Calculated properties

At the HSE level, a neutral Pd vacancy (next to 12 Pd) in RuPd7 (Fm-3m) (32-atom cell, Ru-rich) (remark: doubtful: it includes the strain energy of another functional's geometry) shows a defect formation energy of 1.38 eV.

At the HSE level, the point defect Pt_Cu^{0} in YPt2Cu2 intermetallic (I4/mmm, no. 139) (25-atom cell, from the pure elements) (remark: doubtful: it includes the strain energy of another functional's geometry) shows a defect formation energy of -0.27 eV.

At the HSE level, a neutral Cu vacancy in RhCuZn6 (Pmm2) (32-atom cell, from the pure elements) (remark: doubtful: it includes the strain energy of another functional's geometry) shows a defect formation energy of 0.64 eV.

At the r²SCAN level, a neutral Pt vacancy in WRu2Pt (P4/mmm) (32-atom cell, from the pure elements) shows a defect formation energy of 3.76 eV.

At the r²SCAN level, the point defect Co_Pt^{0} in Fe3Co4Pt intermetallic (I4/mmm, no. 139) (32-atom cell, from the pure elements) shows a defect formation energy of 0.23 eV.

At the GGA-PBEsol level, a neutral Se interstitial in Cr4GeSe8 (F-43m) (26-atom cell, from the pure elements) shows a defect formation energy of 1.37 eV.

At the GGA-PBEsol level, the point defect V_Ti^{0} (next to 10 Al and 2 Ti) in Ti4NiAl7 intermetallic (Immm, no. 71) (36-atom cell, from the pure elements) shows a defect formation energy of 2.55 eV.

At the PET-OMAD-S+D3(BJ) (machine-learned potential) level, the point defect S_Pb^{0} (site 2 of 2) in magnesium lead sulfide (Mg2Pb3S5) (C2/m, no. 12) (40-atom cell, from the pure elements) shows a defect formation energy of 2.00 eV.

According to r²SCAN, the point defect V_Ga^{0} in Ni5Cu2Ga intermetallic (I4/mmm, no. 139) (32-atom cell, from the pure elements) has a defect formation energy of 3.00 eV.

According to r²SCAN, the point defect V_Cu^{0} in copper zinc rhodium oxide (CuZnRhO4) (Imma, no. 74) (28-atom cell, from the pure elements) has a defect formation energy of 2.20 eV.

At the HSE level, the point defect V_Ge^{0} in calcium cobalt nickel germanide (CaCoNiGe2) (I-4m2, no. 119) (25-atom cell, from the pure elements) (remark: doubtful: it includes the strain energy of another functional's geometry) shows a defect formation energy of 1.84 eV.

According to GGA-PBEsol, the point defect S_i^{0} in cadmium mercury zinc sulfide (Cd2HgZnS4) (I-4, no. 82) (32-atom cell, from the pure elements) has a defect formation energy of 1.51 eV.

According to HSE, the point defect Sr_Ba^{0} in ordered Ba0.5Sr0.5Te (P4/mmm, no. 123) (32-atom cell, from the pure elements) (remark: doubtful: it includes the strain energy of another functional's geometry) has a defect formation energy of 0.15 eV.

According to GGA-PBEsol, the point defect Mg_Ga^{0} (6-fold site) in MgNi6Ga8 intermetallic (R-3, no. 148) (30-atom cell, from the pure elements) has a defect formation energy of 0.64 eV.

At the SevenNet-0 (machine-learned potential) level, the point defect V_Rh^{0} (site 1 of 2) in magnesium rhodium bismuth oxide (MgRh2BiO6) (R3, no. 146) (40-atom cell, from the pure elements) shows a defect formation energy of 1.95 eV.

According to r²SCAN+rVV10, the point defect V_O^{0} in β-HCoO2 (64-atom cell, from the pure elements) has a defect formation energy of 3.67 eV.